Computed values

According to r2SCAN+rVV10, the etch step (*O)SiF3 + H2S(g) → *OH + SiF3(SH)(g) (H2S breaking the last Si-O back bond; once the site has reacted with 1 HF) on (0001)-oriented α-quartz (SiO2) with 9.7 × 10¹⁴ geminal surface hydroxyls per cm² (periodic slab with a lateral area of 1.44 nm²) has a length of the newly formed O–H bond in the product of 0.98 Å.